DFT results

Au4HfS4 (I-42m) was studied in MACE-MPA-0 (machine-learned potential), where its volume equals 23 Å³ per atom. Within LDA, a sheet of CdZnCl4 (+2.4% biaxial strain in its plane) is found to have an energy relative to the unstrained cell of 7.115 meV/atom and a mean in-plane stress, positive in tension of 1.187 N/m. Within SevenNet-0 (machine-learned potential), BaCrSb2 (I4/mmm, No. 139) (-1.5% [001] uniaxial strain) is found to have a volume of 30 Å³ per atom. LiBS2 (I-42d, No. 122) was studied in RPBE, where its volume equals 15 Å³ per atom. PbRe2O6 (R-3m, No. 166) (+2.4% [0001] uniaxial strain) was studied in PBE, where its mean transverse strain equals -0.035 %. Within TPSS, HfTiTe4 (Pc) (remark: doubtful: it includes the strain energy of another functional's geometry) is found to have a formation energy of -0.6 eV per atom. Pd5In3 (Pbam, No. 55) (biaxially strained by +0.5% in the (010) plane) was studied in PBE, where its longest distance from Pd to its first shell of neighbours equals 3.399 Å and its strain normal to the (010) plane equals -0.485 %. Within PBEsol, TiSi2O6 (C222, No. 21) (biaxially strained by +0.75% in the (001) plane) is found to have a lattice constant a of 5.194 Å, a lattice constant b of 9.505 Å, a lattice constant c of 5.771 Å, a density of 2.332 g/cm³, a mean distance to the nearest neighbour of 1.645 Å and a shortest distance from Ti to its first shell of neighbours of 1.803 Å. HfTiGe2Si2 (C2) was studied in PBE, where its lattice constant a equals 5.055 Å, its lattice constant b equals 8.639 Å, its lattice constant c equals 5.108 Å, its density equals 7.326 g/cm³, its mean distance to the nearest neighbour equals 2.643 Å and its β of the conventional cell equals 119.6 °. Within PBEsol, Ti2GaAl (Cmmm, No. 65) is found to have a bulk modulus of 126 GPa. Within r2SCAN, ZrVN2 (P4/mmm, No. 123) (under an applied pressure of 2.5 GPa) is found to have a density of states within about 0.2 eV of the Fermi level of 0.403 states/eV per atom, a spin polarisation near the Fermi level of 45.43 % and a largest spin moment on one atom of 1.790 μB. Within PBE, θ-TaN (P-6m2) (-4.5% biaxial strain in the (0001) plane, other dimensions held) is found to have a theoretical band gap of 0.0 eV. When unstrained TaN (ε, hexagonal, P-62m) is measured, the band gap is 0 eV (a metal, no gap).